Calculated properties

Q: What does rev-vdW-DF2 give for CH3N(CH)CH2 on the (111) surface of iridium?
A: The net QTAIM charge on the adsorbate is -0.23 e, the work function shift on adsorption at 1 adsorbate per 1.03 nm² is -1.05 eV and the ω_max of the adsorbate (harmonic) is 3041 cm⁻¹.

Task: estimate the rev-vdW-DF2 result for CCHCHCCHC on O-precovered Ru(0001) (9.8 O/nm²) (supercell area of 1.02 nm²).
Answer: net QTAIM charge on the adsorbate -0.75 e, adsorbate-induced work function change -1.02 eV and ω_max of the adsorbate (harmonic) 3076 cm⁻¹

Task: estimate the rev-vdW-DF2 result for HCOO on F-precovered Rh(111) (11.9 F/nm²) (supercell area of 1.01 nm²).
Answer: net QTAIM charge on the adsorbate -0.27 e, adsorbate-induced work function change -0.73 eV and ω_max of the adsorbate (harmonic) 3003 cm⁻¹

Q: What does rev-vdW-DF2 give for N2H4 adsorbed on Mo(110) precovered with 1.7 PhEt per nm² (1.75 nm² cell, PhEt: ethylbenzene) (remark: the search may have missed a lower arrangement of the layer)?
A: The net QTAIM charge on the adsorbate is -0.03 e, the adsorbate-induced work function change is -0.33 eV and the ω_max of the adsorbate (harmonic) is 3295 cm⁻¹.

Q: What does r2SCAN+rVV10 give for AlMe2(OiPr) adsorbed on fluorinated α-Al2O3(0001), with 15.3 bridging F per nm² (adsorbed as the whole molecule, 0.73 per square nanometre)?
A: The net atoms-in-molecules (Bader) charge on the adsorbate is 0.04 e and the vacuum level shift ΔE_vac due to adsorption is 0.05 eV.

Q: What does r2SCAN+rVV10 give for SiMe3(NMe2) adsorbed on amorphous SiO2 with 4.1 F per nm² (adsorbed as the whole molecule, 0.69 per square nanometre) (remark: one small patch, and a learned potential made the glass; the surface is metastable, as it has a lower form)?
A: The net atoms-in-molecules (Bader) charge on the adsorbate is 0.04 e and the vacuum level shift ΔE_vac due to adsorption is -0.14 eV.

Task: estimate the r2SCAN+rVV10 result for HfCl4 adsorbed on bare rutile SnO2(110) (coverage 0.78 per nm², intact) (remark: partly dissociated, with a bond stretched by over 18%; at best metastable, as a reacted form is lower in r2SCAN+rVV10).
Answer: net atoms-in-molecules (Bader) charge on the adsorbate 0.10 e and vacuum level shift ΔE_vac due to adsorption 0.61 eV

Task: estimate the r2SCAN+rVV10 result for HCHO on the 2×1 Si(100) surface, each dimer half OH- and half H-terminated, with the OH ends all on one side of the row (adsorbed as the whole molecule, 0.85 per square nanometre) (remark: at best metastable, as a reacted form is lower in r2SCAN+rVV10).
Answer: net atoms-in-molecules (Bader) charge on the adsorbate 0.00 e and vacuum level shift ΔE_vac due to adsorption 0.21 eV

Task: estimate the rev-vdW-DF2 result for CH3C(CH)O on the (111) surface of copper.
Answer: net QTAIM charge on the adsorbate -0.73 e, work function shift on adsorption at 1 adsorbate per 0.9 nm² -0.44 eV and ω_max of the adsorbate (harmonic) 3050 cm⁻¹

Task: estimate the r2SCAN+rVV10 result for Si0.5Ge0.5(100)-(2×1) with H-capped dimers (one H per dimer atom) and adsorbed HCOOH (adsorbed as the whole molecule, 0.82 per square nanometre) (remark: one random arrangement of the alloy; at best metastable, as a reacted form is lower in r2SCAN+rVV10).
Answer: net atoms-in-molecules (Bader) charge on the adsorbate -0.04 e and vacuum level shift ΔE_vac due to adsorption -0.19 eV

Task: estimate the r2SCAN+rVV10 result for the SiH4/C54-TiSi2(001) adsorption system with a bare substrate (adsorbed as the whole molecule, 0.64 per square nanometre) (remark: the thin slab distorts; the surface is metastable, as it has a lower form).
Answer: net atoms-in-molecules (Bader) charge on the adsorbate -0.67 e and work function shift upon adsorption 0.33 eV

Q: What does rev-vdW-DF2 give for TiF2 adsorbed on TiN(100) exposing both N and Ti atoms?
A: The net QTAIM charge on the adsorbate is -0.21 e, the work function shift on adsorption at 1 adsorbate per 1.07 nm² is 0.31 eV and the ω_max of the adsorbate (harmonic) is 584 cm⁻¹.